Simulation summary

We ran HSE06 on r2SCAN geometries on an O atom (bonded to 3 In; 3.10 Å from the defect) at an O vacancy (charge +2; the missing O was bonded to 3 In; nearest metals In at 2.5 Å, In at 2.6 Å, In at 2.6 Å, In at 3.4 Å and In at 3.4 Å) in amorphous In-Zn-O with In:Zn = 5:1 (remark: such values missed their lab check; a learned potential made the glass) and found that its quadrupole coupling C_Q of ¹⁷O is 6.25 MHz.
We ran DFT (r2SCAN) on an O atom (bonded to 3 In and 1 Ga; 3.94 Å from the defect) at an O vacancy (charge +2; the missing O was bonded to 2 In and 1 Ga; nearest metals Ga at 2.1 Å, In at 2.2 Å, In at 2.4 Å, Ga at 2.9 Å and Ga at 3.4 Å) in amorphous In-Ga-O with In:Ga = 1:2 (remark: such values missed their lab check; a learned potential made the glass; the sign means little, as η is near 1) and found that its quadrupole coupling C_Q of ¹⁷O is 1.55 MHz and its field-gradient asymmetry η is 0.90.
When an O atom (bonded to 2 Ga and 1 Zn at 1.84 to 1.89 Å) in amorphous Ga-Zn-O with Ga:Zn = 2:1 (defect-free, melt-quenched sample 8) is calculated with HSE06 on r2SCAN geometries (remark: such values missed their lab check; a learned potential made the glass), the quadrupole coupling C_Q of ¹⁷O is 4.88 MHz.
We ran HSE06 on r2SCAN geometries on an O atom (bonded to 1 In and 3 Zn; 2.70 Å from the defect) at an O vacancy with one H 3.9 Å away (charge -1; as H on metal; the missing O was bonded to 1 In and 3 Zn; the metals nearest to the vacant site are In at 1.7 Å, Zn at 1.8 Å, In at 2.4 Å, In at 2.5 Å and Zn at 3.2 Å) in amorphous In-Zn oxide (In:Zn = 1:2) (remark: such values missed their lab check; a learned potential made the glass; it may ionize in a larger cell; metals trap two of the electrons, and in HSE06 such forms are almost never as stable as charge +1; includes a lasting rearrangement of the glass) and found that its quadrupole coupling C_Q of ¹⁷O is -1.95 MHz.
When an O atom (bonded to 1 In and 2 Zn; 2.84 Å from the defect) at interstitial H (charge -1; as H on metal; nearest metals Zn at 1.6 Å, In at 2.0 Å, Zn at 2.4 Å, Zn at 2.7 Å and Zn at 3.1 Å) in amorphous In-Zn-O with In:Zn = 1:1 is calculated with HSE06 on r2SCAN geometries (remark: such values missed their lab check; a learned potential made the glass; usually not the lowest form at this charge; includes a lasting rearrangement of the glass), the quadrupole coupling C_Q of ¹⁷O is 3.83 MHz.
We ran HSE06 on r2SCAN geometries on an O atom (bonded to 2 In and 2 Zn; 3.08 Å from the defect) at an O vacancy with one H 2.5 Å away (charge -1; as H on metal; the missing O was bonded to 2 Ga and 1 Zn; the metals nearest to the vacant site are Ga at 1.4 Å, Zn at 1.6 Å, Ga at 2.9 Å, Ga at 3.4 Å and Zn at 3.4 Å) in amorphous phase of In-Ga-Zn-O with 2:3:1 cation stoichiometry (remark: such values missed their lab check; a learned potential made the glass; metals trap two of the electrons, and in HSE06 such forms are almost never as stable as charge +1; the sign means little, as η is near 1) and found that its quadrupole coupling C_Q of ¹⁷O is -1.52 MHz.
When an O atom (bonded to 1 In and 2 Ga; 2.70 Å from the defect) at an O vacancy holding two H (charge 0; as two H on metals; the missing O was bonded to 2 In and 2 Ga; nearest metals In at 1.9 Å, Ga at 2.1 Å, In at 2.1 Å, Ga at 2.9 Å and Ga at 3.4 Å) in amorphous In-Ga-O with In:Ga = 2:1 is calculated with HSE06 on r2SCAN geometries (remark: such values missed their lab check; a learned potential made the glass; includes a lasting rearrangement of the glass), the quadrupole coupling C_Q of ¹⁷O is -4.74 MHz.
When an O atom (bonded to 2 Ga and 1 Zn; to 2 Ga and 2 Zn without the defect; 3.06 Å from the defect) at an O vacancy holding one H (charge +1; as H on metal; the missing O was bonded to 2 Ga and 1 Zn; nearest metals Ga at 1.6 Å, Ga at 2.0 Å, Zn at 2.5 Å, Zn at 3.1 Å and Zn at 3.3 Å) in amorphous Ga-Zn-O with Ga:Zn = 1:1 is calculated with DFT (r2SCAN) (remark: such values missed their lab check; a learned potential made the glass), the quadrupole coupling C_Q of ¹⁷O is 5.24 MHz and the field-gradient asymmetry η is 0.42.
We ran HSE06 on r2SCAN geometries on an O atom (bonded to 1 In and 2 Ga at 1.85 to 2.08 Å) in amorphous In-Ga-O with In:Ga = 1:1 (defect-free, melt-quenched sample 5) (remark: such values missed their lab check; a learned potential made the glass) and found that its quadrupole coupling C_Q of ¹⁷O is 4.09 MHz.
When an O atom (bonded to 4 Zn; 3.35 Å from the defect) at an O vacancy holding two H (charge +2; as one H on metal and a hydroxyl; the missing O was bonded to 2 In and 2 Zn; nearest metals In at 2.1 Å, In at 2.2 Å, Zn at 2.6 Å, Zn at 3.1 Å and Zn at 3.2 Å) in amorphous In-Ga-Zn oxide (In:Ga:Zn = 2:1:3) is calculated with LAK on r2SCAN geometries (remark: such values missed their lab check; a learned potential made the glass), the quadrupole coupling C_Q of ¹⁷O is -2.46 MHz.
When an O atom (bonded to 2 In and 1 Zn; 3.56 Å from the defect) at an O vacancy (charge +2; the missing O was bonded to 2 In and 1 Ga; nearest metals Ga at 2.1 Å, In at 2.3 Å, In at 3.2 Å, In at 3.2 Å and Zn at 4.0 Å) in amorphous InGaZnO4 with a low mass density of 4.75 g cm⁻³ is calculated with LAK on r2SCAN geometries (remark: such values missed their lab check; a learned potential made the glass; includes a lasting rearrangement of the glass), the quadrupole coupling C_Q of ¹⁷O is 3.31 MHz.
We ran DFT (r2SCAN) on an O atom (bonded to 1 In and 3 Zn at 1.95 to 2.13 Å) in amorphous In-Zn-O with In:Zn = 1:5 (defect-free, melt-quenched sample 5) (remark: such values missed their lab check; a learned potential made the glass) and found that its quadrupole coupling C_Q of ¹⁷O is -2.48 MHz and its field-gradient asymmetry η is 0.78.
We ran DFT (r2SCAN) on an O atom (bonded to 3 In and 1 Zn at 2.00 to 2.32 Å) in amorphous In-Zn-O with In:Zn = 2:1 (defect-free, melt-quenched sample 7) (remark: such values missed their lab check; a learned potential made the glass) and found that its quadrupole coupling C_Q of ¹⁷O is -3.02 MHz and its field-gradient asymmetry η is 0.82.
When an O atom (bonded to 3 Ga; to 2 Ga without the defect; 2.75 Å from the defect) at interstitial H (charge -1; as H on metal; nearest metals Ga at 1.5 Å, Ga at 2.6 Å, Ga at 3.4 Å, Ga at 3.4 Å and Ga at 3.5 Å) in amorphous Ga2O3 (a-Ga2O3) is calculated with HSE06 on r2SCAN geometries (remark: such values missed their lab check; a learned potential made the glass; usually not the lowest form at this charge), the quadrupole coupling C_Q of ¹⁷O is 4.72 MHz.
When an O atom (bonded to 3 Ga at 1.89 to 1.95 Å) in amorphous In-Ga-O with In:Ga = 1:5 (defect-free, melt-quenched sample 5) is calculated with HSE06 on r2SCAN geometries (remark: such values missed their lab check; a learned potential made the glass), the quadrupole coupling C_Q of ¹⁷O is 6.63 MHz.
When an O atom (bonded to 1 In, 1 Ga and 1 Zn; 2.75 Å from the defect) at an O vacancy holding one H (charge -1; as H on metal; the missing O was bonded to 1 In, 1 Ga and 2 Zn; nearest metals Zn at 1.9 Å, Zn at 2.0 Å, Ga at 2.2 Å, In at 2.2 Å and Ga at 3.4 Å) in amorphous phase of In-Ga-Zn-O with 1:4:1 cation stoichiometry is calculated with HSE06 on r2SCAN geometries (remark: such values missed their lab check; a learned potential made the glass; metals trap two of the electrons, and in HSE06 such forms are almost never as stable as charge +1; includes a lasting rearrangement of the glass), the quadrupole coupling C_Q of ¹⁷O is 4.59 MHz.
We ran HSE06 on r2SCAN geometries on an O atom (bonded to 2 Ga and 1 Zn at 1.88 to 1.92 Å) in amorphous Ga-Zn-O with Ga:Zn = 1:5 (defect-free, melt-quenched sample 4) (remark: such values missed their lab check; a learned potential made the glass) and found that its quadrupole coupling C_Q of ¹⁷O is 4.86 MHz.
When an O atom (bonded to 4 Zn; 3.65 Å from the defect) at an O vacancy (charge +2; the missing O was bonded to 4 Zn; nearest metals Zn at 1.9 Å, Zn at 2.1 Å, Zn at 2.4 Å, Zn at 3.0 Å and Zn at 3.3 Å) in amorphous Ga-Zn-O with Ga:Zn = 1:2 is calculated with DFT (r2SCAN) (remark: such values missed their lab check; a learned potential made the glass), the quadrupole coupling C_Q of ¹⁷O is 1.87 MHz and the field-gradient asymmetry η is 0.34.
We ran HSE06 on r2SCAN geometries on an O atom (bonded to 4 In; 3.53 Å from the defect) at interstitial H (charge +1; as a hydroxyl; nearest metals In at 2.4 Å, In at 2.6 Å, In at 2.7 Å, Ga at 2.8 Å and Ga at 2.8 Å) in amorphous In-Ga-Zn oxide (In:Ga:Zn = 4:1:1) (remark: such values missed their lab check; a learned potential made the glass; includes a lasting rearrangement of the glass) and found that its quadrupole coupling C_Q of ¹⁷O is -2.44 MHz.
We ran LAK on r2SCAN geometries on an O atom (bonded to 3 Ga; 2.74 Å from the defect) at an O vacancy holding two H (charge 0; as two H on metals; the missing O was bonded to 3 Ga; nearest metals Ga at 1.8 Å, Ga at 2.1 Å, Ga at 2.2 Å, Ga at 3.1 Å and Zn at 3.4 Å) in amorphous Ga-Zn-O with Ga:Zn = 5:1 (remark: such values missed their lab check; a learned potential made the glass) and found that its quadrupole coupling C_Q of ¹⁷O is 4.64 MHz.
When an O atom (bonded to 3 In and 1 Ga at 1.83 to 2.64 Å) in amorphous In-Ga-Zn oxide (In:Ga:Zn = 3:2:1) (defect-free, quenched sample 3) is calculated with DFT (r2SCAN) (remark: such values missed their lab check; a learned potential made the glass), the quadrupole coupling C_Q of ¹⁷O is 2.93 MHz and the field-gradient asymmetry η is 0.34.
We ran HSE06 on r2SCAN geometries on an O atom (bonded to 4 In; to 3 In without the defect; 3.60 Å from the defect) at interstitial H (charge +1; as a hydroxyl; nearest metals In at 2.6 Å, In at 2.6 Å, In at 2.7 Å, In at 2.7 Å and In at 2.8 Å) in amorphous phase of In-Ga-Zn-O with 5:1:3 cation stoichiometry (remark: such values missed their lab check; a learned potential made the glass) and found that its quadrupole coupling C_Q of ¹⁷O is 2.92 MHz.
When an O atom (bonded to 3 Ga; 3.15 Å from the defect) at an O vacancy (charge 0; the missing O was bonded to 1 Ga and 3 Zn; nearest metals Ga at 1.6 Å, Zn at 1.6 Å, Zn at 2.1 Å, Zn at 2.4 Å and Ga at 3.4 Å) in amorphous In-Ga-Zn oxide (In:Ga:Zn = 1:3:6) is calculated with DFT (r2SCAN) (remark: such values missed their lab check; a learned potential made the glass), the quadrupole coupling C_Q of ¹⁷O is 4.44 MHz and the field-gradient asymmetry η is 0.56.
We ran LAK on r2SCAN geometries on an O atom (bonded to 1 In, 1 Ga and 1 Zn; 3.21 Å from the defect) at an O vacancy (charge 0; the missing O was bonded to 1 In, 1 Ga and 1 Zn; nearest metals Ga at 1.6 Å, In at 1.6 Å, Zn at 2.0 Å, In at 3.3 Å and Zn at 3.4 Å) in amorphous In-Ga-Zn oxide (In:Ga:Zn = 2:1:2) (remark: such values missed their lab check; a learned potential made the glass) and found that its quadrupole coupling C_Q of ¹⁷O is 4.06 MHz.
When an O atom (bonded to 1 In, 1 Ga and 2 Zn at 1.86 to 2.26 Å) in amorphous phase of In-Ga-Zn-O with 1:3:2 cation stoichiometry (defect-free, melt-quenched sample 8) is calculated with HSE06 on r2SCAN geometries (remark: such values missed their lab check; a learned potential made the glass), the quadrupole coupling C_Q of ¹⁷O is -2.65 MHz.